Relaxed structures from a DFT study of an ordered monolayer of the phosphonic acid C11H26NO3P (R-PO(OH)2 → RPO3H* + ½ H2, R = 11-aminoundecyl) on bare Co(0001)

They can include metastable forms, forms that only their symmetry keeps from distorting, and reference structures, such as a clean host or a free molecule. Many lattices were held, and may come from another functional. Learned potentials proposed many of the starting structures, and made any amorphous part.

A slab (11 C, 16 Co, 25 H, 1 N, 3 O and 1 P atoms, net moment 26.6 μB), relaxed in rev-vdW-DF2 with the first 8 atoms held:
57
Lattice="-4.9267 0 0 0 -4.2666 0 0 0 42" pbc="T T F"
Co -2.463 -2.844 1
Co 0 -2.844 1
Co -3.695 -0.711 1
Co -1.232 -0.711 1
Co -3.695 -3.555 3.001
Co -1.232 -3.555 3.001
Co -2.463 -1.422 3.001
Co 0 -1.422 3.001
Co -4.912 -2.853 5.01
Co -3.673 -0.702 5.044
Co -1.24 -0.723 5.026
Co -2.477 -2.834 5.053
Co -1.236 -3.555 6.91
Co -4.923 -1.435 6.915
Co -3.728 -3.557 7.008
Co -2.436 -1.413 7.049
O -4.177 -3.277 8.917
O -2.346 -1.496 9.08
P -3.143 -2.599 9.831
H -2.096 -0.25 9.854
O -2.112 -3.643 10.411
H -4.478 -0.987 10.973
C -3.975 -1.921 11.283
H -4.774 -2.646 11.527
H -2.201 -1.043 12.178
C -3.037 -1.699 12.477
H -2.589 -2.666 12.766
H -4.25 -0.147 13.393
C -3.73 -1.079 13.693
H -4.518 -1.761 14.069
H -1.954 -0.082 14.401
C -2.724 -0.771 14.802
H -2.182 -1.699 15.069
H -3.889 -3.512 15.814
C -3.32 -0.161 16.071
H -4.055 -0.862 16.515
H -1.52 -3.381 16.64
C -2.24 -4.089 17.098
H -1.654 -0.737 17.321
H -3.356 -2.59 18.199
C -2.752 -3.495 18.409
H -3.439 -4.212 18.901
H -0.935 -2.417 18.855
C -1.609 -3.139 19.359
H -0.994 -4.042 19.541
H -2.687 -1.666 20.527
C -2.049 -2.555 20.701
H -0.241 -1.412 21.047
H -2.687 -3.287 21.233
C -0.858 -2.164 21.575
H -0.21 -3.047 21.736
H -1.939 -0.741 22.8
C -1.252 -1.595 22.933
H -1.817 -2.373 23.495
N -0.057 -1.114 23.647
H -4.32 -1.887 23.763
H -0.303 -0.794 24.587

A slab (11 C, 16 Co, 25 H, 1 N, 3 O and 1 P atoms, net moment 26.9 μB), relaxed in rev-vdW-DF2 with the first 8 atoms held:
57
Lattice="2.4633 4.2666 0 -4.9267 0 0 0 0 42" pbc="T T F"
Co -2.463 1.422 1
Co 0 1.422 1
Co -1.232 3.555 1
Co 1.232 3.555 1
Co -3.695 0.711 3.001
Co -1.232 0.711 3.001
Co -2.463 2.844 3.001
Co 0 2.844 3.001
Co -2.456 1.432 5.048
Co -0.005 1.425 5.031
Co -1.242 3.556 5.033
Co 1.249 3.558 5.044
Co -3.713 0.715 6.946
Co -0.005 2.851 6.928
Co -1.235 0.705 6.992
Co -2.452 2.832 7.044
O -2.074 0.064 8.752
O -2.511 2.811 9.162
H -0.928 2.336 9.617
P 1.064 3.301 9.685
O 0.027 2.09 9.845
H -0.525 0.528 11.312
H -3.092 0.736 11.364
C 1.257 3.933 11.365
H 1.767 3.14 11.943
C -2.537 0.045 12.025
H -0.705 3.409 12.123
H -1.738 1.605 13.298
C -2.339 0.68 13.403
H 0.664 1.672 13.48
H -1.735 0.004 14.039
C -3.65 1.005 14.117
H -4.242 0.075 14.23
H -2.857 2.576 15.378
C -3.452 1.649 15.489
H -0.447 2.64 15.562
H -2.844 0.978 16.126
C 0.163 1.972 16.201
H -0.429 1.042 16.313
H 0.939 3.551 17.463
C 0.353 2.618 17.573
H -1.58 3.586 17.644
H 0.967 1.952 18.211
C -0.962 2.927 18.284
H -1.542 1.99 18.397
H -2.689 0.261 19.537
H -0.28 0.219 19.741
C -0.78 3.576 19.656
H -0.14 2.935 20.291
C -2.102 3.84 20.373
H -2.656 2.89 20.497
H -3.874 1.195 21.628
C -4.396 0.218 21.745
H -1.388 0.961 21.906
N -0.767 0.331 22.424
H -1.274 3.853 22.367
H -0.651 0.744 23.352

A slab (11 C, 16 Co, 25 H, 1 N, 3 O and 1 P atoms, net moment 26.9 μB), relaxed in rev-vdW-DF2 with the first 8 atoms held:
57
Lattice="2.4633 4.2666 0 -4.9267 0 0 0 0 42" pbc="T T F"
Co -2.463 1.422 1
Co 0 1.422 1
Co -1.232 3.555 1
Co 1.232 3.555 1
Co -3.695 0.711 3.001
Co -1.232 0.711 3.001
Co -2.463 2.844 3.001
Co 0 2.844 3.001
Co -2.45 1.424 5.041
Co -0.01 1.42 5.03
Co -1.236 3.545 5.027
Co 1.237 3.569 5.047
Co -3.699 0.685 6.909
Co -1.227 0.723 7.044
Co -2.486 2.842 6.991
Co -0.001 2.841 6.953
O -3.218 2.454 8.832
O -1.216 0.863 9.135
H -4.561 0.396 9.595
P -2.556 1.359 9.685
O -3.599 0.145 9.789
H -1.649 2.793 11.331
C -2.339 1.936 11.38
H 0.717 3.024 11.382
H -1.834 1.132 11.946
C 1.263 2.326 12.043
H 0.621 1.43 12.138
H 2.065 3.881 13.32
C 1.458 2.959 13.421
H -0.463 3.956 13.472
H -2.875 2.279 14.062
C 0.141 3.29 14.119
H -0.455 2.363 14.231
H -1.542 0.602 15.377
H -4.059 0.675 15.537
C 0.323 3.943 15.489
H 0.924 3.276 16.137
C -3.458 0.007 16.185
H -1.592 3.348 16.297
H -2.684 1.59 17.443
C -3.276 0.66 17.555
H -0.279 1.637 17.607
H -0.206 4.262 18.201
C 0.333 0.98 18.256
H -0.252 0.046 18.372
H 1.072 2.586 19.5
C 0.511 1.638 19.623
H -1.448 2.556 19.692
H -3.781 0.999 20.265
C -0.812 1.914 20.333
H -1.371 0.968 20.464
H -0.115 3.544 21.572
C -0.644 2.572 21.698
H -2.559 3.328 21.837
H 0.007 1.944 22.331
N -1.945 2.703 22.369
H -1.831 3.131 23.291

A slab (11 C, 16 Co, 25 H, 1 N, 3 O and 1 P atoms, net moment 26.7 μB), relaxed in rev-vdW-DF2 with the first 8 atoms held:
57
Lattice="-4.9267 0 0 0 -4.2666 0 0 0 42" pbc="T T F"
Co -2.463 -2.844 1
Co 0 -2.844 1
Co -3.695 -0.711 1
Co -1.232 -0.711 1
Co -3.695 -3.555 3.001
Co -1.232 -3.555 3.001
Co -2.463 -1.422 3.001
Co 0 -1.422 3.001
Co -2.479 -2.855 5.032
Co -1.228 -0.71 5.026
Co -4.911 -2.842 5.055
Co -3.707 -0.703 5.051
Co -1.238 -3.546 6.945
Co -2.474 -1.424 6.929
Co -0.03 -1.427 6.994
Co -3.68 -3.581 7.057
O -0.733 -1.955 8.808
O -3.785 -3.659 9.115
P -4.665 -2.587 9.809
H -3.645 -0.64 9.878
O -3.72 -1.504 10.454
H -1.152 -4.205 10.823
C -0.681 -3.272 11.186
H -1.506 -2.554 11.352
H -3.962 -4.18 12.283
C -4.813 -3.504 12.479
H -4.385 -2.545 12.822
H -1.227 -0.771 13.221
C -0.756 -4.104 13.587
H -1.593 -3.414 13.818
H -4.059 -0.824 14.623
C -4.892 -0.133 14.862
H -4.414 -3.467 15.224
H -1.302 -1.659 15.617
C -0.815 -0.733 15.983
H -1.64 -0.037 16.233
H -4.115 -1.744 16.996
C -0.015 -1.049 17.247
H -4.455 -0.123 17.615
H -1.353 -2.577 17.996
C -0.864 -1.654 18.366
H -1.688 -0.957 18.619
H -4.174 -2.679 19.382
C -0.068 -1.978 19.631
H -4.502 -1.057 20.002
H -1.43 -3.489 20.368
C -0.928 -2.576 20.745
H -1.743 -1.868 20.997
H -4.265 -3.645 21.772
C -0.138 -2.918 22.009
H -4.559 -2.008 22.39
H -1.534 -0.132 22.748
C -1.017 -3.493 23.114
H -1.813 -2.757 23.359
N -0.2 -3.879 24.277
H -4.643 -3.053 24.642
H -0.801 -4.221 25.032

A slab (11 C, 20 Co, 25 H, 1 N, 3 O and 1 P atoms, net moment 33 μB), relaxed in rev-vdW-DF2 with the first 10 atoms held:
61
Lattice="-6.1583 -2.1333 0 0 -4.2666 0 0 0 42" pbc="T T F"
Co -3.695 -4.978 1
Co -4.927 -2.844 1
Co -2.463 -2.844 1
Co 0 -2.844 1
Co -1.232 -0.711 1
Co -4.927 -5.689 3.001
Co -3.695 -3.555 3.001
Co -1.232 -3.555 3.001
Co -2.463 -1.422 3.001
Co 0 -1.422 3.001
Co -6.149 -4.966 5.045
Co -3.693 -4.981 5.028
Co -2.47 -2.851 5.022
Co -1.218 -0.725 5.035
Co -4.937 -2.849 5.059
Co -1.225 -3.541 6.925
Co -2.455 -1.445 6.95
Co -4.916 -5.686 6.972
Co -3.666 -3.583 6.975
Co -0.028 -1.382 7.056
O -4.046 -4.932 8.678
O -5.972 -3.314 9.136
P -4.992 -4.335 9.761
H -5.979 -6.308 9.897
O -5.806 -5.464 10.483
H -3.425 -2.752 10.461
H -2.344 -5.002 10.943
C -3.961 -3.553 11.003
C -2.958 -4.478 11.7
H -4.619 -3.057 11.736
H -1.504 -2.928 12.03
H -3.498 -5.253 12.273
C -2.038 -3.684 12.629
H -0.49 -0.922 12.629
H -5.597 -5.215 13.44
C -1.017 -4.55 13.363
H -2.648 -3.128 13.367
H -1.538 -0.981 14.047
C -6.152 -5.863 14.147
H -4.644 -3.144 14.266
H -0.521 -3.04 14.833
C -5.163 -2.442 14.947
H -3.588 -5.229 14.997
H -5.718 -3.083 15.659
C -4.131 -1.613 15.71
H -2.571 -3.111 15.801
H -4.648 -5.196 16.408
C -3.124 -2.452 16.497
H -1.631 -0.893 16.614
H -3.665 -3.129 17.185
H -0.516 -3.046 17.304
C -2.136 -1.603 17.296
C -1.079 -2.429 18.028
H -2.704 -0.988 18.018
H -5.772 -2.974 18.145
H -1.578 -3.141 18.714
C -0.088 -1.578 18.814
N -5.171 -4.536 19.39
H -0.647 -0.99 19.576
H -4.489 -3.946 19.873
H -5.552 -5.183 20.087

A slab (11 C, 20 Co, 25 H, 1 N, 3 O and 1 P atoms, net moment 33 μB), relaxed in rev-vdW-DF2 with the first 10 atoms held:
61
Lattice="-6.1583 -2.1333 0 0 -4.2666 0 0 0 42" pbc="T T F"
Co -3.695 -4.978 1
Co -4.927 -2.844 1
Co -2.463 -2.844 1
Co 0 -2.844 1
Co -1.232 -0.711 1
Co -4.927 -5.689 3.001
Co -3.695 -3.555 3.001
Co -1.232 -3.555 3.001
Co -2.463 -1.422 3.001
Co 0 -1.422 3.001
Co -6.148 -4.982 5.02
Co -4.921 -2.837 5.037
Co -2.472 -2.836 5.035
Co -1.241 -0.728 5.037
Co -3.673 -4.983 5.066
Co -1.231 -3.576 6.923
Co -0.01 -1.404 6.948
Co -4.959 -5.663 6.982
Co -3.703 -3.56 6.976
Co -2.434 -1.473 7.062
O -4.56 -4.315 8.691
O -2.637 -1.667 9.146
P -3.613 -4.911 9.773
H -2.625 -2.939 9.91
O -2.797 -3.783 10.496
H -5.179 -2.228 10.483
C -4.64 -5.693 11.021
H -0.1 -2.113 10.968
C -5.637 -4.765 11.723
H -3.977 -1.921 11.751
H -0.924 -4.184 12.082
H -5.092 -3.986 12.284
C -0.388 -3.418 12.667
H -1.946 -1.924 12.66
H -5.929 -6.095 13.408
C -1.408 -2.548 13.398
H -2.972 -4.027 13.512
H -0.885 -1.838 14.066
C -2.417 -3.364 14.203
H -3.932 -1.821 14.312
H -1.878 -4.038 14.897
C -3.405 -2.512 14.997
H -4.995 -3.976 15.068
H -2.849 -1.864 15.701
C -4.43 -3.337 15.774
H -5.94 -6.061 15.914
H -3.899 -4.037 16.447
C -5.409 -2.492 16.589
H -0.833 -1.827 16.656
H -4.844 -1.853 17.294
C -0.274 -1.186 17.365
H -1.77 -3.898 17.497
H -5.906 -4.019 18.042
C -1.254 -4.606 18.175
H -2.81 -1.831 18.188
H -0.705 -3.985 18.906
C -2.296 -1.167 18.919
H -3.814 -4.035 19.037
H -1.803 -1.839 19.641
N -3.215 -4.571 19.672
H -3.831 -5.13 20.268

A slab (11 C, 20 Co, 25 H, 1 N, 3 O and 1 P atoms, net moment 33 μB), relaxed in rev-vdW-DF2 with the first 10 atoms held:
61
Lattice="-6.1583 -2.1333 0 0 -4.2666 0 0 0 42" pbc="T T F"
Co -3.695 -4.978 1
Co -4.927 -2.844 1
Co -2.463 -2.844 1
Co 0 -2.844 1
Co -1.232 -0.711 1
Co -4.927 -5.689 3.001
Co -3.695 -3.555 3.001
Co -1.232 -3.555 3.001
Co -2.463 -1.422 3.001
Co 0 -1.422 3.001
Co -3.675 -4.989 5.038
Co -4.916 -2.852 5.009
Co -0.006 -2.857 5.028
Co -2.439 -2.834 5.06
Co -1.249 -0.704 5.065
Co -4.922 -5.696 6.933
Co -6.136 -3.559 6.921
Co -3.708 -3.562 6.936
Co -1.198 -3.549 7.032
Co -2.493 -1.425 7.066
O -0.998 -3.635 9.015
O -2.739 -1.228 9.047
H -0.559 -2.458 9.702
P -1.604 -4.816 9.821
O -0.414 -1.531 10.157
H -3.573 -2.675 10.879
H -4.301 -4.25 11.16
C -2.15 -4.235 11.437
C -3.522 -3.564 11.533
H -1.352 -3.566 11.809
H -2.126 -0.861 12.088
H -5.282 -5.913 12.641
H -5.955 -3.264 12.88
C -3.802 -3.189 12.991
C -5.174 -2.57 13.244
H -3.015 -2.497 13.352
H -3.701 -4.097 13.618
H -0.776 -2.875 14.474
H -1.404 -4.52 14.641
C -5.407 -2.261 14.723
C -0.632 -3.825 15.028
H -4.629 -5.823 15.082
H -5.263 -3.189 15.311
H -2.458 -2.119 16.346
H -3.02 -3.795 16.362
C -0.877 -3.594 16.519
C -2.29 -3.102 16.829
H -0.136 -2.869 16.911
H -0.696 -0.271 17.068
H -4.719 -3.331 18.083
H -4.26 -1.625 18.167
C -2.591 -3.001 18.325
C -4.045 -2.622 18.601
H -2.368 -3.976 18.802
H -1.91 -2.264 18.794
H -6.1 -5.716 19.892
C -4.405 -2.614 20.082
N -5.845 -2.372 20.261
H -4.172 -3.603 20.517
H -3.758 -1.877 20.607
H -6.091 -2.365 21.253

A slab (11 C, 24 Co, 25 H, 1 N, 3 O and 1 P atoms, net moment 39.4 μB), relaxed in rev-vdW-DF2 with the first 12 atoms held:
65
Lattice="-7.39 0 0 0 -4.2666 0 0 0 42" pbc="T T F"
Co -4.927 -2.844 1
Co -2.463 -2.844 1
Co 0 -2.844 1
Co -6.158 -0.711 1
Co -3.695 -0.711 1
Co -1.232 -0.711 1
Co -6.158 -3.555 3.001
Co -3.695 -3.555 3.001
Co -1.232 -3.555 3.001
Co -4.927 -1.422 3.001
Co -2.463 -1.422 3.001
Co 0 -1.422 3.001
Co -4.934 -2.854 5.041
Co -2.46 -2.853 5.023
Co -3.692 -0.717 5.023
Co -1.214 -0.726 5.037
Co -7.369 -2.838 5.058
Co -6.176 -0.707 5.066
Co -1.249 -3.57 6.939
Co -4.897 -1.424 6.945
Co -6.122 -3.558 7.026
Co -3.661 -3.554 6.959
Co -2.474 -1.428 6.953
Co -0.032 -1.439 7.054
O -5.702 -3.817 8.948
O -0.047 -1.415 9.061
H -0.432 -2.613 9.807
P -6.76 -0.246 9.82
O -0.508 -3.53 10.29
H -4.622 -2.321 10.507
H -3.921 -0.708 10.682
C -4.588 -1.44 11.173
C -5.987 -0.834 11.333
H -6.684 -1.554 11.8
H -2.618 -3.318 11.859
H -5.946 -4.227 12.008
H -1.934 -1.704 12.031
C -2.63 -2.423 12.507
C -4.03 -1.821 12.544
H -4.72 -2.538 13.032
H -4.027 -0.924 13.194
H -0.774 -0.088 13.306
H -0.022 -2.762 13.435
C -0.752 -3.438 13.925
C -2.13 -2.784 13.906
H -2.859 -3.471 14.381
H -2.114 -1.876 14.538
H -6.273 -1.062 14.711
H -5.546 -3.722 14.823
C -0.257 -3.776 15.331
C -6.256 -0.142 15.327
H -0.968 -0.199 15.827
H -0.242 -2.855 15.945
H -4.333 -1.992 16.032
H -3.628 -0.378 16.154
C -4.316 -1.081 16.662
C -5.719 -0.48 16.718
H -6.415 -1.181 17.218
H -5.708 -3.83 17.34
H -2.353 -2.795 17.307
N -2.358 -1.94 17.872
C -3.73 -1.431 18.024
H -4.415 -2.14 18.54
H -3.686 -0.522 18.651
H -1.957 -2.192 18.778

A slab (11 C, 24 Co, 25 H, 1 N, 3 O and 1 P atoms, net moment 39.8 μB), relaxed in rev-vdW-DF2 with the first 12 atoms held:
65
Lattice="-1.2317 6.3999 0 -4.9267 0 0 0 0 42" pbc="T T F"
Co -4.927 1.422 1
Co -2.463 1.422 1
Co -3.695 3.555 1
Co -1.232 3.555 1
Co -4.927 5.689 1
Co -2.463 5.689 1
Co -3.695 0.711 3.001
Co -1.232 0.711 3.001
Co -4.927 2.844 3.001
Co -2.463 2.844 3.001
Co -3.695 4.978 3.001
Co -1.232 4.978 3.001
Co -4.914 1.413 5.028
Co -2.473 1.413 5.023
Co -3.697 3.566 5.022
Co -1.228 3.57 5.029
Co -4.933 5.697 5.087
Co -2.462 5.67 5.052
Co -1.226 0.725 6.919
Co -4.936 2.84 6.927
Co -2.449 2.842 6.918
Co -3.698 4.945 6.992
Co -1.243 4.971 7.044
Co -3.679 0.761 7.052
O -3.52 0.82 9.093
O -3.727 4.84 9.159
O -1.256 5.054 9.188
H -2.73 5.055 9.35
P -4.923 5.81 9.639
C -4.793 5.854 11.437
H -4.259 3.747 11.506
H -1.848 3.782 11.562
H -3.85 6.397 11.634
H -4.374 0.102 11.814
C -4.796 4.483 12.132
C -1.255 3.94 12.481
H -0.702 1.859 12.624
H -3.192 1.959 13.016
H -4.215 4.572 13.066
H -1.795 4.695 13.087
C -1.152 2.636 13.275
C -2.472 2.117 13.838
H -1.837 0.054 13.989
H -5.368 2.778 14.111
H -4.329 0.109 14.389
H -2.919 2.891 14.493
C -2.303 0.824 14.636
C -3.607 0.274 15.21
H -4.187 4.615 15.345
H -1.582 0.996 15.457
H -1.756 4.671 15.716
H -4.065 1.037 15.869
C -4.661 5.376 15.996
C -1.042 4.815 16.549
H -5.323 2.754 16.64
H -3.952 5.539 16.829
H -2.904 2.863 16.989
H -1.5 5.567 17.222
C -0.868 3.501 17.309
C -2.183 2.937 17.832
H -1.719 0.928 17.866
H -5.104 3.635 18.159
N -1.966 1.666 18.532
H -2.621 3.646 18.556
H -2.817 1.361 19.011

A slab (11 C, 24 Co, 25 H, 1 N, 3 O and 1 P atoms, net moment 39.9 μB), relaxed in rev-vdW-DF2 with the first 12 atoms held:
65
Lattice="-1.2317 6.3999 0 -4.9267 0 0 0 0 42" pbc="T T F"
Co -4.927 1.422 1
Co -2.463 1.422 1
Co -3.695 3.555 1
Co -1.232 3.555 1
Co -4.927 5.689 1
Co -2.463 5.689 1
Co -3.695 0.711 3.001
Co -1.232 0.711 3.001
Co -4.927 2.844 3.001
Co -2.463 2.844 3.001
Co -3.695 4.978 3.001
Co -1.232 4.978 3.001
Co -4.921 1.432 5.032
Co -2.464 1.426 5.02
Co -1.221 3.546 5.031
Co -4.905 5.685 5.038
Co -2.475 5.678 5.033
Co -3.712 3.564 5.074
Co -3.694 0.712 6.946
Co -1.232 0.702 6.935
Co -2.474 2.833 6.938
Co -1.217 4.992 6.913
Co -4.961 2.82 7.048
Co -3.667 4.993 7.086
O -5.257 2.883 9.003
O -3.494 4.786 9.11
H -1.855 4.936 9.72
P -4.695 4.079 9.784
O -5.851 5.154 10.041
H -2.576 2.247 10.485
H -3.993 1.368 11.068
C -3.313 2.205 11.31
C -4.117 3.512 11.391
H -1.349 0.365 11.803
H -3.501 4.323 11.814
H -4.988 3.388 12.056
C -2.585 1.943 12.628
C -1.943 0.563 12.718
H -3.979 6.203 12.738
H -1.816 2.724 12.777
H -1.18 5.108 13.211
H -3.29 2.066 13.473
H -0.221 1.13 13.89
C -1.056 0.408 13.953
C -1.725 5.401 14.131
H -2.562 4.682 14.233
H -4.658 3.538 14.615
H -1.623 0.685 14.863
H -4.873 5.966 15.227
C -5.725 5.269 15.34
C -5.197 3.85 15.532
H -1.119 3.147 15.633
H -3.163 2.006 15.934
H -1.344 5.595 16.248
H -3.42 4.401 16.638
C -4.262 3.688 16.73
H -4.567 1.555 16.92
C -3.72 2.265 16.854
H -4.804 3.964 17.658
H -2.899 0.007 17.928
N -2.177 0.73 18
C -2.797 2.064 18.05
H -1.986 2.815 18.022
H -1.652 0.538 18.857
H -3.372 2.251 18.983
